DFT results

Crystal  Theory  Remark  P-H separation at the saddle point for the dissociating bond [Å]  ν‡ (magnitude of the imaginary frequency, fixed slab) [cm⁻¹]  Bader charge on the adsorbate in the transition state (net) [e]  ZPVE correction to the forward barrier height [eV]
the reaction PH* → H* + P* on Pt(111)  rev-vdW-DF2  the saddle is mainly another motion than the bond's breaking  1.46  607  0.37  -0.06